First-principles data

Q: What does r²SCAN give for trigonal Ta$_{3}$HfC$_{2}$ in #164?
A: The modulus of rigidity (G) is 137 GPa and the Young's modulus of elasticity is 344 GPa.

Task: estimate the HSE06 result for stannite CdAg$_{2}$GeSe$_{4}$.
Answer: net magnetic moment μ 0.00 μB per atom

Q: What does PBEsol give for Cr at infinite dilution in monoclinic Ta$_{4}$CN in #12?
A: The enthalpy of solution of Cr substituting for Ta is 0.78 eV, the enthalpy of solution of Cr substituting for Ta at the solubility limit is 0.78 eV and the Cr_Ta defect relaxation volume ΔV$_{rel}$ is -4.4 Å^3.

Q: What does r²SCAN+D4 give for smirnite (Bi$_{2}$O$_{5}$Te)?
A: The heat of formation is -1.32 eV per atom.

Task: estimate the r²SCAN result for rhombohedral Rh$_{2}$Cr$_{2}$N (0001) in #166.
Answer: r2SCAN-calculated energy of nondissociative adsorption of H$_{2}$ -0.26 eV

Q: What does r²SCAN give for orthorhombic Ti$_{2}$SrO$_{5}$ (010) in #63?
A: The ionization energy is 6.13 eV.

Q: What does r²SCAN give for the (103) surface of SrPbCl2F2 in P4mm?
A: The surface energy per unit area is 0.42 J/m².

Q: What does r²SCAN give for hexagonal Mn$_{2}$SbTe in #187?
A: The ρ is 6.37 g cm⁻³, the energy above the lowest-energy combination of other phases is 108 meV per atom, the E$_{coh}$ per atom is 3.13 eV per atom and the DOS(E$_{F}$) is 0.32 per eV per atom.

Task: estimate the r²SCAN result for trigonal TiZnN$_{2}$ (11-22) in #156.
Answer: surface energy per unit area 1.67 J/m²

Task: estimate the r²SCAN+rVV10 result for Sc3SbTe2 in Immm (remark: 94% if the elements aren't told apart).
Answer: proportion of the equilibrium particle surface occupied by the dominant facet type 60 %

Q: What does HSE06+D3 give for monoclinic Sn$_{3}$Hg$_{2}$S$_{8}$ in #12?
A: The computed band-gap energy is 1.61 eV.

Q: What does G₀W₀@r²SCAN, before the exciton give for trigonal In$_{4}$Sc$_{2}$O$_{9}$ in #165?
A: The computed G0W0 band gap without excitonic effects is 4.36 eV.

Task: estimate the r²SCAN+rVV10 result for orthorhombic Cd$_{3}$HgSe$_{4}$ in #31.
Answer: ρ 6.20 g cm⁻³, energy above the lowest-energy combination of other phases 11 meV per atom and E$_{coh}$ per atom 2.54 eV per atom

Q: What does HSE06 with spin-orbit coupling where it matters, over all directions give for monoclinic WCaSr$_{2}$O$_{6}$?
A: The electron effective mass m* is 1.17 m_e.

Task: estimate the r²SCAN result for triclinic Ga$_{2}$Fe$_{3}$Tc$_{4}$ in #2.
Answer: average volume per atom 13.3 Å³ per atom

Q: What does HSE06 give for cubic double perovskite UZnBa$_{2}$O$_{6}$?
A: The net magnetic moment μ is 0.00 μB per atom.